When neutral aluminum on the antimony site (site 2 of 2) in Al5P3Sb2 in R3m (40-atom cell) is calculated with DFT (LDA), the largest spin moment on one atom is 0.000 μB.

We ran LDA+U on a free-standing 2D crystal of FeOCl in Pmmn (3 layers) (remark: not the ground state) and found that its largest spin moment on one atom is 4.213 μB.

When nitrogen substituting for oxygen (3-fold site) in Zr2HfGeO8 in I-4 (1 in 16) is calculated with DFT-PBEsol (remark: doubtful), the largest spin moment on one atom is 0.493 μB.

When LaBi2FeO6 in R3 is calculated with PBE0, the largest spin moment on one atom is 4.192 μB.

When a free-standing 2D crystal of NiBr2 is calculated with r²SCAN+rVV10, the largest spin moment on one atom is 1.538 μB.

When a free-standing 2D crystal of Cr2I5Cl is calculated with DFT-PBE, the largest spin moment on one atom is 2.992 μB.

When a neutral missing calcium atom in ilmenite-type CaSnO3 (30-atom cell) is calculated with DFT-PBEsol, the largest spin moment on one atom is 0.300 μB.

We ran DFT-HSE06 on neutral thallium on the tellurium site (next to 2 Na, 3 Sb and 1 Tl) in NaTlSb2Te4 in P-1 (32-atom cell) and found that its largest spin moment on one atom is 0.140 μB.